Within ωB97M(2)//PBE0-D3(BJ), the gas-phase reaction SnEt2 → SnEt + Et is found to have a DH_298 (bond dissociation enthalpy) of 216.8 kJ mol⁻¹.

Within r²SCAN-D4//ωB97X-D3(BJ), the gas-phase dissociative electron attachment e⁻ + Ga(OEt)3 → Ga(OEt)2 + OEt⁻ (remark: not checked against measurements) is found to have a 0 K thermochemical threshold energy of 1.95 eV.

Within ωB97M-V/SMD//B3LYP-D4 with no outer waters, aqueous [In(NH3)(H2O)5]³⁺ (octahedral, singlet) is found to have a WBI(In–NH3) of 0.43, a minimum indium–water Wiberg bond index of 0.31 and a largest In–O(water) Wiberg bond index of 0.32.

P at the Σ17 (530)[001] symmetric tilt grain boundary in bcc Mo (interstitial, 3.46 solute atoms per nm²) was studied in PBEsol + Landauer transport (remark: the same calculation in r2SCAN missed its lab check on pure metals' clean boundaries; the solute changed the boundary's structure; may not be converged), where its ΔγGB (specific resistance change from the clean GB) equals 0.076 fΩ m², its resistance–area product (RA) equals 0.887 fΩ m², its average reflection probability R equals 52.3 % and its Landauer–Büttiker conductance per unit area equals 0.5900 ×10¹⁵ S/m².

Within DFT (PBEsol), Zn and Si co-doped wurtzite Al0.67Sc0.33N (2.08% and 2.08% of cation sites, respectively) (stress-free, one quasi-random Al30Sc16SiZnN48 cell) (remark: not checked against measurements) is found to have a unit-cell dimension a of 3.265 Å and a lattice parameter c of 4.985 Å.

a substitutional chlorine impurity (Cl_O) in amorphous In-Ga-Zn-O of composition In:Ga:Zn = 5:1:6 was studied in DD-PBE0 (remark: a learned potential made the glass; not checked against measurements; some sites trap no further electrons; some of its traps are shallow in r2SCAN, and may ionise in a larger cell), where its site-to-site standard deviation of the +1/-1 thermodynamic transition level equals 0.40 eV.

Within transition-state theory on optB88-vdW//r²SCAN+rVV10, the reaction MoCl5 → MoCl4* + Cl* at a full inhibitor layer of ethanol (bound by EtOH + OH* → C2H5O* + H2O; 4.7 per nm²) on a-Ta2O5 slab with 4.7 surface OH per nm² (1.27 nm² cell, gas at 10 Pa) (remark: not checked against measurements; an unconfirmed saddle; in the adsorbed product the ligand only bridges to the surface; one patch of a glass that a learned potential made; the product can fall back, so it assumes a further step that takes 1 s; the slab has a lower form; with estimated vibrations) is found to have a log10 of the net rate per site in s⁻¹ at 250 °C, ignoring competing reactions of -11.9, a log10 of the net rate per site in s⁻¹ at 400 °C, ignoring competing reactions of -12.2 and a log10 of the net rate per site in s⁻¹ at 550 °C, ignoring competing reactions of -12.3.

Within transition-state theory on optB88-vdW//r²SCAN+rVV10, the reaction Ti(NMe2)4 → C8H23N4Ti* + H* (by C-H scission; Ti(NMe2)4 = tetrakis(dimethylamido)titanium) at a full inhibitor layer of butanethiol (bound by BuSH → C4H9S* + ½ H2; 5.7 per nm²) on bare Ru(0001) slab (1.57 nm² cell, gas at 10 Pa) (remark: not checked against measurements; a surface atom is drawn up, over an unknown barrier; from a constrained structure, not a true saddle; the final products' energy is unknown; with estimated vibrations) is found to have a log10 of the net rate per site in s⁻¹ at 150 °C, ignoring competing reactions of -55.8, a log10 of the net rate per site in s⁻¹ at 250 °C, ignoring competing reactions of -46.5 and a log10 of the net rate per site in s⁻¹ at 350 °C, ignoring competing reactions of -40.1.

CH2NC(CH3)NC(ads) → CH3CNCH2(ads) + CN(ads) on δ-Ni2Si(100) with Ni termination, axes b < a < c was studied in RPBE//rev-vdW-DF2, where its activation energy from the adsorbed reactant equals 0.72 eV.

Al_Li-V_Li pair in cubic Al3Li (space group Pm-3m, cubic) was studied in DFT (r2SCAN) (remark: not checked against measurements), where its E_bind (positive if bound) for Li vacancy and Al on Li's site equals 0.01 eV.

Within B3LYP-D4/C-PCM, the second intermediate in the aqueous cleavage of the Ge-Si bond of GeH(GeH3)2-SiH3 (a cluster model of SiGe) by F⁻ (3 further explicit waters, etchant at 1 mol/L, direct path with no adduct; at this point: with the bond broken and a new group on the center) is found to have a Ge-Si bond distance (bond to the leaving group) of 4.506 Å.

TS2 for Si–O bond cleavage in SiF3-OSiH3 (SiO2 cluster model) by aqueous NH2O⁻ (3 further explicit waters, etchant at 1 mol/L, associative path; at this point: Si-O forms and H transfer) was studied in B3LYP-D4/C-PCM, where its Si-O bond distance (bond to the leaving group) equals 1.647 Å, its imaginary-mode frequency νi (magnitude) equals 119 cm-1, its interatomic distance r(Si-O) for the developing bond equals 2.734 Å and its angle between the forming bond and the leaving-group bond equals 173 °.

Within PBEsol ΔSCF on HSE06 geometries, an O atom (bonded to 2 Si at 1.66 to 1.69 Å and 1 Zr at 2.49 Å; 0.6 Å into the amorphous SiO2 from the SiO2/ZrO2 interface nearest the channel's lower face) in a stack of Si(001)/SiO2/ZrO2 stack (remark: atoms' shifts narrowly missed their lab check; one small model of the interface) is found to have an O 1s binding energy shift with respect to the average peak position within the amorphous SiO2 on the upper surface of the channel of 0.45 eV, an initial-state O 1s CLS vs. the mean line inside a-SiO2 on the upper channel face of 0.70 eV and a screening term in ΔEB(O 1s), with zero at the interior mean of the a-SiO2 film on the top surface of the channel of -0.25 eV.

Within HSE06 on r²SCAN geometries, an O atom (bonded to 2 In and 1 Ga; 2.58 Å from the defect) at an O vacancy holding one H (charge -1; as H on metal; the missing O was bonded to 1 In and 2 Ga; nearest metals Ga at 1.8 Å, Ga at 2.0 Å, Ga at 2.8 Å, In at 3.0 Å and Zn at 3.3 Å) in amorphous In-Ga-Zn oxide (In:Ga:Zn = 1:3:2) (remark: such values missed their lab check; a learned potential made the glass; metals trap two of the electrons, and in HSE06 such forms are almost never as stable as charge +1; includes a lasting rearrangement of the glass) is found to have a ¹⁷O quadrupole coupling constant (C_Q) of 6.13 MHz.

Within RPBE, the Σ21 (111) twist grain boundary in rock-salt TiN (remark: not checked against measurements; the work of separation may be too high; may not be converged) is found to have a W_sep of 3.10 J/m2.

the Zn(C2H5)(acac) surface species on the (0001) facet of Co (acac: acetylacetonate) was studied in rev-vdW-DF2 (remark: a bond is so stretched that an adsorbate may be little more than its pieces; some starts fell apart, so it may be short-lived), where its shortest Zn-Co distance (adsorbate Zn, surface Co) equals 2.51 Å, its shortest C-Co distance (adsorbate C, surface Co) equals 1.99 Å, its shortest O-Co distance (adsorbate O, surface Co) equals 1.98 Å, its shortest H-Co distance (adsorbate H, surface Co) equals 1.80 Å, its intra-adsorbate Zn–C bond length equals 1.98 Å and its maximum C–C bond distance in the adsorbate equals 1.53 Å.